gaseous RuS⁻, quartet, anion of: ruthenium monosulfide; ωB97X-D3(BJ); Ru–S distance: 2.094 Å
gaseous RuS⁺, sextet, cation of: ruthenium monosulfide; ωB97X-D3(BJ) (remark: a ground state's spin is unsure); Ru–S distance: 2.100 Å